We ran HSE06-D3(BJ)//r2SCAN+rVV10 on the reaction O-WCl4* + H2O → O-WCl3(OH)* + HCl (co-reactant's ligand exchange; following O-H* + WCl5 → O-WCl4* + HCl; the grafted W is bonded to one O and one OH of the surface) on silanol-terminated SiO2(101) in the α-cristobalite structure, α_OH = 4.9 OH/nm² (single silanols only) (1.63 nm² cell) (remark: not checked against measurements) and found that its E_ads before reaction (negative = bound) is -1.35 eV, its E_rxn (separated products vs. separated reactants) is 0.13 eV, its energy of reaction from isolated reactants to isolated products, at the best site identified is -0.13 eV, its reaction energy to the adsorbed product state, referenced to the separated reactants, before desorption is -0.21 eV and its E_des of the gaseous product is 0.34 eV.

We ran transition-state theory on ωB97M(2)//PBE0-D3(BJ) on the gas-phase reaction Rh(EtCp)(cod) + H2 → RhH(cod) + EtCpH (cod: 1,5-cyclooctadiene) (remark: not checked against measurements; the saddle lies below the separated products; far from the other functionals; oxidative addition wasn't searched) and found that its log10 of the rate per molecule in s⁻¹ at a co-reactant partial pressure of 100 Pa and 200 °C is -16.0, its log10 of the rate per molecule in s⁻¹ at a co-reactant partial pressure of 100 Pa and 300 °C is -12.1 and its log10 of the rate per molecule in s⁻¹ at a co-reactant partial pressure of 100 Pa and 400 °C is -9.7.

We ran ωB97X-D3(BJ) on the reactant complex of the gas-phase ligand exchange SiH2I2 + AlCl3 → SiHClI2 + AlHCl2 (singlet) and found that its ΔS with respect to the free reactants at 298 K and 1 bar is -152.1 J/(mol K), its I–Al bond length (additional bond between the reactants) is 2.72 Å, its Mayer bond order of the additional I–Al bond between the two reactants is 0.50 and its net Hirshfeld charge on the first reactant moiety is 0.29 e.

We ran DFT (r2SCAN) on a Si dangling bond (backed by three Si, a model of the Pb1 centre) near the interface of model 3 of the SiO2/Si(001) interface (1.0 Å into the Si from interface 1, total charge +1, reaction: Si-H → bare Si + H in a nearby bond) (remark: one path at one site in one model; only H's modes are counted; the same calculation in HSE06 missed its lab check) and found that its zero-point energy correction to the forward activation energy, with hydrogen is -0.068 eV, its ΔZPE of the forward barrier for D is -0.048 eV, its ΔE_ZPE,rev (H) is -0.050 eV, its zero-point energy correction to the reverse barrier for deuterium is -0.035 eV, its zero-point energy contribution to ΔE of reaction, with hydrogen is -0.018 eV and its zero-point energy correction to the reaction energy, with deuterium is -0.013 eV.

We ran HSE06 ΔSCF on r2SCAN+rVV10 geometries on a C atom (in C8H25N4Sn; bonded to 3 H and N; one of 8 alike) of reacted Sn(NMe2)4 (turned into C8H25N4Sn (with H from the slab, on Hf and O)) on hydroxylated (-111) surface of monoclinic HfO2 with 2.3 terminal and 2.3 bridging OH groups per nm² (coverage 0.76 per nm²) (remark: its lab check passed, but had no case like this; other products may be lower) and found that its binding energy E_b of the carbon 1s level with respect to the vacuum level of the surface without adsorbates (calibrated to one measured line) is 290.62 eV.

We ran r2SCAN + T-matrix and Boltzmann transport on a Ni interstitial in c-boron phosphide (neutral) (remark: this method missed its lab check) and found that its lattice contribution to the thermal conductivity at 300 K with 1 × 10¹⁷ defects per cm³ is 470 W/(m·K), its lattice thermal conductivity κ_L (300 K, 1e18 defects/cm³) is 454 W/(m·K), its lattice heat conductivity for 1 × 10¹⁹ defects per cubic centimeter at 300 K is 393 W/(m·K), its k_ph (300 K, defect conc. 1e20 cm⁻³) is 219 W/(m·K) and its phonon thermal conductivity at 300 K and a defect density of 1 × 10²¹ cm⁻³ is 63.9 W/(m·K).

When the gas-phase ion-pair formation e⁻ + C6F14 → CF3CFCF2CF2CF2CF3⁺ (rearranged) + F⁻ + e⁻ (parent molecule: perfluorohexane) is calculated with ωB97M-V//ωB97X-D3(BJ) (remark: not checked against measurements), the thermochemical threshold E_th(0 K) is 10.88 eV.

We ran r2SCAN ΔSCF on r2SCAN+rVV10 geometries on a Hf atom (bonded to 4 Cl, and to N of the surface) of intact adsorbed HfCl4 on (0001)-oriented β-Si3N4 with surface concentrations of 6.0 × 10¹⁴ NH2/cm² and 6.0 × 10¹⁴ NH/cm² (coverage 0.67 per nm²) (remark: not checked against measurements; less sure, as electrons probably drifted into a level that the hole pulls down; less sure for a transition metal in a compound) and found that its hafnium 4f7/2 core-electron binding energy shift (ΔCEBE) from Hf bonded to 4 Cl in gaseous HfCl4 is -2.64 eV and its screening term in ΔE_B(Hf 4f7/2) relative to Hf bound to 4 Cl in HfCl4(g) is -1.17 eV.

When Co at the Σ5 [001] symmetric tilt grain boundary with (310) boundary plane in fcc Cu (substituting for Cu, 1.24 solute atoms per nm²) is calculated with r2SCAN + Landauer transport (remark: this method missed its lab check on pure metals' clean boundaries; the functionals differ widely on the added resistance; what a magnetic solute adds depends strongly on the functional; may not be converged), the solute-induced increase in specific grain boundary resistance is -0.002 fΩ m², the resistance-area product is 0.151 fΩ m², the average electron reflection coefficient is 14.7 % and the conductance per area from the Landauer formula is 0.9756 ×10¹⁵ S/m².

When V_O near the a-HfO2/a-InGaZnO4 interface (2.7 Å into the amorphous InGaZnO4 from interface 1, at a site bonded to 1 Ga + 1 In + 1 Zn) is calculated with HISS (remark: one site in one model; shallow levels aren't counted; a lower structure may be missing), the equilibrium charge state for E_F = E_VBM of a-InGaZnO4 is 2 e and the q at E_F = E_CBM of amorphous InGaZnO4 is 0.00 e.

We ran ωB97M-V//ωB97X-D3(BJ) on the gas-phase dissociative ionization e⁻ + Ir(SiH3) → Ir + SiH3⁺ + 2 e⁻ (remark: not checked against measurements) and found that its thermochemical threshold E_th(0 K) is 11.01 eV.

We ran r2SCAN+rVV10 on a surface Ir atom (bonded to 9 Ir, and to N of the adsorbate; 0.1 Å above the adsorbate-free surface's top heavy atom; one of 3 alike) beside adsorbed atomic N on clean Ir(111) (coverage 0.98 per nm²) and found that its shortest Ir–Ir bond length is 2.65 Å, its d_max(Ir–Ir) is 2.83 Å and its distance from surface Ir to the bonded N atom of the adsorbate is 1.94 Å.

When a Zr monovacancy in ordered Hf0.5Zr0.5O2 (space group Pc, monoclinic) (net spin 1 μB at charge -1 and 0 μB at charge -2) is calculated with DD-r2SCAN (remark: such values missed their lab check), the Franck–Condon relaxation energy in charge state -1 after a vertical transition from charge state -2 is 1.54 eV, the Huang–Rhys factor S for relaxation in charge state -1 from the geometry of charge state -2 is 37, the effective mode energy in charge state -1, one-dimensional -1/-2 configuration coordinate is 37 meV, the Franck–Condon relaxation energy in charge state -2 after a vertical transition from charge state -1 is 1.64 eV, the Huang–Rhys factor S for relaxation in charge state -2 from the geometry of charge state -1 is 37 and the effective mode energy in charge state -2, one-dimensional -1/-2 configuration coordinate is 40 meV.

We ran r2SCAN-D4//ωB97X-D3(BJ) on the gas-phase dissociative electron attachment e⁻ + SnCp → Sn + Cp⁻ (remark: not checked against measurements; an atom's spin-orbit lowering may be too small) and found that its thermochemical threshold E_th(0 K) is 0.66 eV.

When MoO2Br2 adsorbed on a full inhibitor layer of bis(dimethylamino)dimethylsilane (bound by SiMe2(NMe2)2 → SiC6H17N2* + ½ H2; 2.0 per nm²), less one molecule per cell, on bare Mo(110) (1.54 nm² cell) is calculated with rev-vdW-DF2//r2SCAN+rVV10 (remark: not checked against measurements), the molecular adsorption energy, E(surface + molecule) − E(surface) − E(molecule) is -5.43 eV.

When gaseous Hf(OMe)⁺ (singlet, cation of: methoxohafnium) is calculated with PBE0-D3(BJ)//ωB97X-D3(BJ), the ΔE_elec(triplet − singlet) is 0.32 eV.